Computed values

Calculations on a Be2SnSiP4(100) slab (I-4, tetragonal) (10.5 Å thick film) with HISS yield an ionization potential of 5.31 eV.
With MS0, we obtain for a PtSnS(100) slab (Pca21, orthorhombic) (12.2 Å thick film) an ionization potential of 4.81 eV.
Calculations on an InAlO3(11-20) slab (R3c, rhombohedral) (5.1 Å thick film) with r²SCAN+D3(BJ)-ATM yield an ionization potential of 6.60 eV.
With DFT-HSE06, we obtain for the (100) surface of HgZnSe2 (Pna21) (3.6 Å film) an ionization potential of 6.04 eV.
Calculations on a CdGa4Bi4S(010) slab (R3m, rhombohedral) (6.6 Å thick film) with r²SCAN+D4 yield an ionization potential of 4.51 eV.
With DFT-HSE06, we obtain for the (110) surface of PbSn2SSe2 (I4/mmm) (8.9 Å film) an ionization potential of 4.17 eV.
With r²SCAN+D3(BJ)-ATM, we obtain for the (11-20) surface of ZnAlPS (R3m) (17.2 Å film) an ionization potential of 6.05 eV.
With DFT-r2SCAN, we obtain for a Tl4InBr5(100) slab (I4/m, tetragonal) (15.5 Å thick film) an ionization potential of 5.29 eV.
Calculations on the (10-11) surface of Ti2SnO6 (P-31m) (12.4 Å film) with DFT (LDA) yield an ionization potential of 7.66 eV.
Calculations on an Ag2PdO2(010) slab (Immm, orthorhombic) (4.5 Å thick film) with DFT-HSE06 yield an ionization potential of 5.56 eV.
With WC, we obtain for a Na4LiI5(010) slab (Immm, orthorhombic) (12.7 Å thick film) an ionization potential of 5.89 eV.
Calculations on Ge substituting for Bi (next to 2 S and 4 Te) in a sheet of Bi2Sb4S4Te5 (1 in 4) with DFT-HSE06 (remark: doubtful) yield an ionization potential of 5.38 eV.
Calculations on a Zn2SnSiAs4(100) slab (I-42m, tetragonal) (14.2 Å thick film) with optPBE-vdW yield an ionization potential of 5.15 eV.
With HSE12s, we obtain for a scheelite-type lutetium orthovanadate(101) slab (I41/a, tetragonal) (4.5 Å thick film) an ionization potential of 8.37 eV.
With mTASK, we obtain for a sheet of CoBr2 (P-3m1) (4 layers) an ionization potential of 6.64 eV.
With DFT-HSE06, we obtain for a Hf2N2Se(100) slab (Immm, orthorhombic) (12.4 Å thick film) an ionization potential of 4.33 eV.